First-principles data

| formula | case | theory | remark | Zn 1s binding energy shift in the initial-state approximation, relative to the Zn mean in the pristine film [eV] | initial-state zinc 1s core-electron binding energy minus that of the same atom without the defect [eV] |
|---|---|---|---|---|---|
| amorphous phase of InGaZnO4 (3 K/ps quench) | Zn atom (bonded to 4 O; 2.89 Å from the defect) at an O vacancy holding one H (charge -1; as H on metal; the missing O was bonded to 3 In; nearest metals In at 1.9 Å, In at 1.9 Å, In at 2.0 Å, Zn at 2.9 Å and Ga at 3.5 Å) | DFT (r2SCAN) | not checked against measurements; a learned potential made the glass; metals trap two of the electrons, and in HSE06 such forms are almost never as stable as charge +1; includes a lasting rearrangement of the glass; without the cell's charged background, about 0.2 eV higher per unit of positive charge; with the core hole its sign may differ | -0.44 | 0.19 |